DFT results

amorphous Ga-Zn mixed oxide with a molar Ga-to-Zn ratio of 5:1, O atom (bonded to 2 Ga and 1 Zn at 1.85 to 1.96 Å), defect-free, quenched sample 4 by LAK on r2SCAN geometries (remark: such values missed their lab check; a learned potential made the glass) => quadrupole coupling C_Q of ¹⁷O -3.92 MHz
amorphous 3:2:1 indium-gallium-zinc oxide, O atom (bonded to 2 In and 2 Ga; 3.82 Å from the defect) at an O vacancy holding two H (charge +2; as one H on metal and a hydroxyl; the missing O was bonded to 2 In and 2 Ga; nearest metals Ga at 1.7 Å, In at 2.3 Å, In at 2.4 Å, Ga at 2.6 Å and In at 3.5 Å) by DFT (r2SCAN) (remark: such values missed their lab check; a learned potential made the glass) => quadrupole coupling C_Q of ¹⁷O -3.04 MHz, field-gradient asymmetry η 0.54
amorphous In-Ga mixed oxide with a molar In-to-Ga ratio of 1:1, O atom (bonded to 2 In and 1 Ga; 2.20 Å from the defect) at an O vacancy holding one H (charge -1; as H on metal; the missing O was bonded to 1 In and 2 Ga; nearest metals Ga at 2.0 Å, Ga at 2.2 Å, In at 2.3 Å, In at 2.8 Å and In at 3.5 Å) by HSE06 on r2SCAN geometries (remark: such values missed their lab check; a learned potential made the glass; metals trap two of the electrons, and in HSE06 such forms are almost never as stable as charge +1; includes a lasting rearrangement of the glass) => quadrupole coupling C_Q of ¹⁷O 4.83 MHz
amorphous In-Zn mixed oxide with a molar In-to-Zn ratio of 1:3, O atom (bonded to 1 In and 3 Zn; 2.35 Å from the defect) at an O vacancy with one H 2.1 Å away (charge -1; as H on metal; the missing O was bonded to 2 In and 2 Zn; the metals nearest to the vacant site are Zn at 1.7 Å, In at 2.0 Å, Zn at 2.3 Å, In at 2.6 Å and Zn at 2.6 Å) by HSE06 on r2SCAN geometries (remark: such values missed their lab check; a learned potential made the glass; it may ionize in a larger cell; metals trap two of the electrons, and in HSE06 such forms are almost never as stable as charge +1) => quadrupole coupling C_Q of ¹⁷O 2.47 MHz
amorphous Ga2O3, O atom (bonded to 3 Ga at 1.79 to 1.94 Å), defect-free, quenched sample 8 by r2SCAN with semicore states (remark: such values missed their lab check; a learned potential made the glass) => quadrupole coupling C_Q of ¹⁷O 4.78 MHz
amorphous 5:1:6 indium-gallium-zinc oxide, O atom (bonded to 2 In, 1 Ga and 1 Zn; 2.85 Å from the defect) at an O vacancy with one H 2.7 Å away (charge -1; as H on metal; the missing O was bonded to 1 In and 3 Zn; the metals nearest to the vacant site are Zn at 1.6 Å, Zn at 1.8 Å, In at 2.0 Å, Zn at 2.2 Å and Zn at 3.1 Å) by DFT (r2SCAN) (remark: such values missed their lab check; a learned potential made the glass; it may ionize in a larger cell; metals trap two of the electrons, and in HSE06 such forms are almost never as stable as charge +1) => quadrupole coupling C_Q of ¹⁷O 1.67 MHz, field-gradient asymmetry η 0.86
amorphous Ga-Zn oxide (Ga:Zn = 2:1), O atom (bonded to 2 Ga and 1 Zn at 1.87 to 2.02 Å) (the lower in coupling of 2 such), defect-free, quenched sample 8 by LAK on r2SCAN geometries (remark: such values missed their lab check; a learned potential made the glass; the sign means little, as η is near 1) => quadrupole coupling C_Q of ¹⁷O 3.22 MHz
amorphous In-Zn oxide (In:Zn = 2:1), O atom (bonded to 3 In and 1 Zn; 1.65 Å from the defect) at interstitial H (charge -1; as a hydroxyl; nearest metals In at 2.4 Å, In at 2.5 Å, Zn at 2.6 Å, In at 2.7 Å and In at 2.8 Å) by LAK on r2SCAN geometries (remark: such values missed their lab check; a learned potential made the glass; it may ionize in a larger cell; metals trap two of the electrons, and in HSE06 such forms are almost never as stable as charge +1; includes a lasting rearrangement of the glass) => quadrupole coupling C_Q of ¹⁷O -2.57 MHz
amorphous 1:1:2 indium-gallium-zinc oxide, O atom (bonded to 2 In and 2 Zn; 2.90 Å from the defect) at an O vacancy holding one H (charge +1; as H on metal; the missing O was bonded to 2 In and 2 Zn; nearest metals Zn at 1.7 Å, In at 2.2 Å, In at 2.5 Å, Zn at 2.7 Å and Ga at 3.2 Å) by LAK on r2SCAN geometries (remark: such values missed their lab check; a learned potential made the glass) => quadrupole coupling C_Q of ¹⁷O 2.23 MHz
amorphous In-Ga mixed oxide with a molar In-to-Ga ratio of 3:1, O atom (bonded to 3 In and 1 Ga at 1.95 to 2.45 Å), defect-free, quenched sample 7 by r2SCAN with semicore states (remark: such values missed their lab check; a learned potential made the glass) => quadrupole coupling C_Q of ¹⁷O -1.93 MHz
amorphous In-Ga mixed oxide with a molar In-to-Ga ratio of 1:2, O atom (of a hydroxyl; neighbours Ga at 1.96 Å (which has 4 O), Ga at 2.23 Å (5 O), In at 2.38 Å (6 O); H at 0.970 Å; 0.97 Å from the defect) at an O vacancy holding two H (charge +2; as one H on metal and a hydroxyl; the missing O was bonded to 3 Ga; nearest metals Ga at 1.8 Å, Ga at 2.3 Å, Ga at 2.7 Å, Ga at 3.0 Å and Ga at 3.0 Å) by DFT (r2SCAN) (remark: such values missed their lab check; a learned potential made the glass; the sign means little, as η is near 1) => quadrupole coupling C_Q of ¹⁷O -6.31 MHz, field-gradient asymmetry η 0.90
amorphous In-Ga mixed oxide with a molar In-to-Ga ratio of 2:1, O atom (bonded to 2 In and 2 Ga; 2.84 Å from the defect) at an O vacancy holding one H (charge -1; as H on metal; the missing O was bonded to 3 In and 1 Ga; nearest metals In at 1.9 Å, Ga at 2.1 Å, In at 2.1 Å, In at 2.6 Å and In at 3.3 Å) by DFT (r2SCAN) (remark: such values missed their lab check; a learned potential made the glass; the structure isn't a minimum in HSE06; it may ionize in a larger cell; metals trap two of the electrons, and in HSE06 such forms are almost never as stable as charge +1) => quadrupole coupling C_Q of ¹⁷O 2.36 MHz, field-gradient asymmetry η 0.08
amorphous In-Ga-Zn oxide (In:Ga:Zn = 1:1:4), O atom (bonded to 1 In, 1 Ga and 2 Zn; 2.32 Å from the defect) at an O vacancy holding one H (charge -1; as H on metal; the missing O was bonded to 2 Ga and 2 Zn; nearest metals Zn at 1.3 Å, Ga at 1.9 Å, Ga at 2.4 Å, Zn at 2.5 Å and Zn at 2.9 Å) by LAK on r2SCAN geometries (remark: such values missed their lab check; a learned potential made the glass; metals trap two of the electrons, and in HSE06 such forms are almost never as stable as charge +1) => quadrupole coupling C_Q of ¹⁷O -2.00 MHz
amorphous In-Zn mixed oxide with a molar In-to-Zn ratio of 5:1, O atom (bonded to 2 In and 1 Zn; 3.21 Å from the defect) at an O vacancy holding one H (charge +1; as H on metal; the missing O was bonded to 4 In; nearest metals In at 2.0 Å, In at 2.3 Å, In at 2.5 Å, In at 2.9 Å and Zn at 3.4 Å) by LAK on r2SCAN geometries (remark: such values missed their lab check; a learned potential made the glass) => quadrupole coupling C_Q of ¹⁷O 2.34 MHz
amorphous In-Ga mixed oxide with a molar In-to-Ga ratio of 1:5, O atom (bonded to 3 Ga; 3.53 Å from the defect) at interstitial H (charge -1; as H on metal; nearest metals Ga at 1.5 Å, Ga at 2.3 Å, Ga at 2.9 Å, Ga at 3.3 Å and In at 3.4 Å) by LAK on r2SCAN geometries (remark: such values missed their lab check; a learned potential made the glass; usually not the lowest form at this charge) => quadrupole coupling C_Q of ¹⁷O 4.59 MHz
amorphous InGaZnO4 (cooled at 3 K/ps), O atom (bonded to 2 Ga and 2 Zn; 2.78 Å from the defect) at interstitial H (charge -1; as a hydroxyl; nearest metals Ga at 2.4 Å, Ga at 2.4 Å, Zn at 2.6 Å, Ga at 3.2 Å and Ga at 3.3 Å) by HSE06 on r2SCAN geometries (remark: such values missed their lab check; a learned potential made the glass; it may ionize in a larger cell; metals trap two of the electrons, and in HSE06 such forms are almost never as stable as charge +1) => quadrupole coupling C_Q of ¹⁷O 3.35 MHz
amorphous In2O3, O atom (bonded to 4 In; 3.82 Å from the defect) at interstitial H (charge +1; as a hydroxyl; nearest metals In at 2.7 Å, In at 2.7 Å, In at 2.7 Å, In at 3.2 Å and In at 3.8 Å) by DFT (r2SCAN) (remark: such values missed their lab check; a learned potential made the glass; the structure isn't a minimum in HSE06) => quadrupole coupling C_Q of ¹⁷O 2.26 MHz, field-gradient asymmetry η 0.25
amorphous 2:3:1 indium-gallium-zinc oxide, O atom (bonded to 3 Ga; 3.51 Å from the defect) at an O vacancy (charge 0; the missing O was bonded to 1 In and 2 Ga; nearest metals Ga at 1.5 Å, In at 1.9 Å, Ga at 2.4 Å, Ga at 3.3 Å and Ga at 3.7 Å) by DFT (r2SCAN) (remark: such values missed their lab check; a learned potential made the glass) => quadrupole coupling C_Q of ¹⁷O 5.13 MHz, field-gradient asymmetry η 0.52
amorphous In-Zn oxide (In:Zn = 1:2), O atom (bonded to 2 In and 2 Zn; 3.13 Å from the defect) at an O vacancy holding one H (charge +1; as H on metal; the missing O was bonded to 4 Zn; nearest metals Zn at 1.9 Å, Zn at 1.9 Å, Zn at 2.4 Å, Zn at 3.1 Å and Zn at 3.2 Å) by DFT (r2SCAN) (remark: such values missed their lab check; a learned potential made the glass) => quadrupole coupling C_Q of ¹⁷O -3.11 MHz, field-gradient asymmetry η 0.70
amorphous Ga-Zn mixed oxide with a molar Ga-to-Zn ratio of 1:2, O atom (bonded to 1 Ga and 3 Zn; 3.56 Å from the defect) at an O vacancy with one H 4.0 Å away (charge -1; as H on metal; the missing O was bonded to 1 Ga and 2 Zn; the metals nearest to the vacant site are Zn at 1.4 Å, Zn at 1.7 Å, Ga at 2.1 Å, Ga at 3.1 Å and Zn at 3.2 Å) by HSE06 on r2SCAN geometries (remark: such values missed their lab check; a learned potential made the glass; metals trap two of the electrons, and in HSE06 such forms are almost never as stable as charge +1) => quadrupole coupling C_Q of ¹⁷O 2.88 MHz
amorphous In-Zn oxide (In:Zn = 1:5), O atom (bonded to 4 Zn; 3.94 Å from the defect) at an O vacancy (charge +2; the missing O was bonded to 4 Zn; nearest metals Zn at 1.7 Å, Zn at 2.4 Å, Zn at 2.7 Å, Zn at 2.9 Å and In at 3.1 Å) by LAK on r2SCAN geometries (remark: such values missed their lab check; a learned potential made the glass; includes a lasting rearrangement of the glass) => quadrupole coupling C_Q of ¹⁷O -3.51 MHz
amorphous 2:1:3 indium-gallium-zinc oxide, O atom (bonded to 1 In, 1 Ga and 2 Zn; 3.19 Å from the defect) at an O vacancy holding one H (charge -1; as H on metal; the missing O was bonded to 1 In and 3 Zn; nearest metals Zn at 2.0 Å, Zn at 2.2 Å, In at 2.2 Å, Zn at 2.4 Å and Zn at 3.2 Å) by DFT (r2SCAN) (remark: such values missed their lab check; a learned potential made the glass; it may ionize in a larger cell; metals trap two of the electrons, and in HSE06 such forms are almost never as stable as charge +1) => quadrupole coupling C_Q of ¹⁷O 4.48 MHz, field-gradient asymmetry η 0.50
amorphous 3:1:2 indium-gallium-zinc oxide, O atom (bonded to 3 In and 1 Ga; to 2 In and 1 Ga without the defect; 2.80 Å from the defect) at an O vacancy (charge 0; the missing O was bonded to 4 In; nearest metals In at 2.0 Å, In at 2.1 Å, In at 2.2 Å, In at 2.6 Å and Ga at 3.5 Å) by LAK on r2SCAN geometries (remark: such values missed their lab check; a learned potential made the glass; includes a lasting rearrangement of the glass) => quadrupole coupling C_Q of ¹⁷O -2.93 MHz
amorphous 2:1:2 indium-gallium-zinc oxide, O atom (bonded to 2 In, 1 Ga and 1 Zn; 2.82 Å from the defect) at an O vacancy (charge 0; the missing O was bonded to 1 Ga and 3 Zn; nearest metals Zn at 1.2 Å, Ga at 1.9 Å, Zn at 2.3 Å, Zn at 2.6 Å and Zn at 3.6 Å) by LAK on r2SCAN geometries (remark: such values missed their lab check; a learned potential made the glass; the sign means little, as η is near 1) => quadrupole coupling C_Q of ¹⁷O 1.77 MHz